Calculated properties

PBEsol gives rhombohedral PtHgF6 (space group No. 148) an elastic constant C33 of 54.00 GPa, an elastic constant C44 of 21.04 GPa, a ν (Hill average) of 0.345 and an aggregate compressional wave velocity VP of 2.504 km/s.

r2SCAN predicts that CuZnO2 (space group I41/amd) has a density of 6.979 g/cc, an average distance from each atom to its closest neighbor of 2.051 Å, a length of lattice vector a of 4.305 Å, a unit-cell parameter c of 8.263 Å and a Cu-site bond length averaged over the 6 nearest neighbours of 2.114 Å.

HSE06 predicts that B2 TiRu (ε = -1.5% along [111], all other strain components zero) has a calculated band gap of 0.0 eV. Experimentally, unstrained TiRu (B2, Pm-3m) has a band gap of 0 eV (a metal, no gap).

r²SCAN+D3(BJ) predicts that monoclinic CI3F3Si (space group No. 12) has a formation enthalpy of -1.2 eV per atom.

PET-OMat-S (machine-learned potential) gives tetragonal W2Cu5Pt7Au2 (space group No. 121) (remark: without LO-TO splitting) a maximum zone-center phonon frequency (no LO-TO splitting) of 193 cm-1.

HSE06 predicts that hexagonal zirconium monotelluride (ZrTe) (space group No. 187) (ε_[1-100] = -3%, uniaxial) has a calculated band gap of 0.0 eV.

PBEsol+DMFT gives triclinic Fe3As2O8 (space group No. 2) a largest long-lived d-shell local moment in the paramagnetic state of 3.870 μB and a max. instantaneous d moment of 3.888 μB.

LDA predicts that hexagonal MoTiS2Te2 (space group No. 187) has a total magnetic moment per atom of 0.0 μ_B/atom.

SevenNet-l3i5 (machine-learned potential) gives trigonal PbMn2S6 (space group No. 162) (remark: not the ground state; doubtful: it relaxed to a cell whose proportions differ from the given one's by over 8%) an elastic constant C44 of 14.93 GPa, a ν (Hill average) of 0.366, an aggregate compressional wave velocity VP of 3.867 km/s, a transverse acoustic velocity vT in polycrystalline form of 1.777 km/s and a Debye temperature from elastic wave velocities of 214.2 K.

PBEsol gives orthorhombic TaVO5 (space group No. 26) ((001) plane strained biaxially by +4.5%) an energy difference ΔE with respect to the unstrained lattice of 15.60 meV/atom and an avg. in-plane stress (+ = tension) of 4.040 GPa.

PET-OMat-S (machine-learned potential) gives Co2PtPd (space group Pmmm) a Hill shear modulus of 88.80 GPa, a Young's modulus (Voigt–Reuss–Hill average) of 222.2 GPa, a ν (Hill average) of 0.251, an aggregate compressional wave velocity VP of 4.531 km/s, a transverse acoustic velocity vT in polycrystalline form of 2.611 km/s and a Debye temperature from elastic wave velocities of 363.7 K.

HSE06 gives TaNiB (space group Cmcm) (at 8 GPa) a cell volume per atom of 11 Å³/atom.

PBEsol gives LaNi4Si (space group Cmmm) a cell volume per atom of 14 Å³/atom.

HSE06 gives trigonal Bi2CN2O2 (space group No. 164) a photon energy at which the absorption coefficient reaches 10 μm⁻¹ of 3.418 eV, an optical reflectivity at a wavelength of 589 nm of 18.72 %, an index of refraction at 589 nm of 2.525, an extinction coefficient k at 589 nm of 0.000, an index of refraction at 193 nm of 2.652 and an extinction coefficient k at 193 nm of 1.965.

r2SCAN gives tetragonal MoFeIr2 (space group No. 123) (ε_[001] = +2.4%, uniaxial) a density of states N(E) averaged over approximately EF ± 0.2 eV of 0.636 states/eV per atom, a ⟨vF⟩ of 4.339 10⁵ m/s, an energy difference ΔE with respect to the unstrained lattice of 10.30 meV/atom and a uniaxial tensile stress (negative in compression) of 10.08 GPa.

r2SCAN gives tetragonal AgCu (space group No. 123) (ε_[110] = -1.5%, uniaxial) a cell volume per atom of 14 Å³/atom.

DSH predicts that tetragonal K4WO5 (space group No. 79) has a calculated band gap of 7.0 eV.

rev-vdW-DF2 predicts that tetragonal GeSnO2I2 (space group No. 99) has a density of states N(E) averaged over approximately EF ± 0.2 eV of 0.379 states/eV per atom.

TM gives TlBiS2 (space group R3m) an electron effective mass of 0.18 m0.

r2SCAN predicts that Fe4Sn5Si3 (space group C2) (remark: doubtful: the average over energy may be far from the value at the Fermi level itself, and can even change the other way) has a density of states N(E) averaged over approximately EF ± 0.4 eV of 0.275 states/eV per atom.

MACE-MPA-0 (machine-learned potential) predicts that monoclinic Y4PSe2O (space group No. 10) has a Hill shear modulus of 49.42 GPa, a Young's modulus (Voigt–Reuss–Hill average) of 124.1 GPa, a ν (Hill average) of 0.256, an aggregate compressional wave velocity VP of 5.249 km/s, a transverse acoustic velocity vT in polycrystalline form of 3.006 km/s and a Debye temperature from elastic wave velocities of 358.8 K.

PET-OMat-S (machine-learned potential) predicts that Sr3CuMoO6 (space group C2/c) has a softest optical mode frequency at q = 0 (negative if unstable) of 67.15 cm-1.

PBEsol predicts that monoclinic MgZnO2 (space group No. 12) ((001) plane strained biaxially by -3%) has a cell volume per atom of 9 Å³/atom.

HSE06 gives monoclinic TiZn2Al5 (space group No. 12) ((010) plane strained biaxially by +2%) a density of states N(E) averaged over approximately EF ± 0.2 eV of 0.253 states/eV per atom, an energy difference ΔE with respect to the unstrained lattice of 6.836 meV/atom and an avg. in-plane stress (+ = tension) of 3.297 GPa.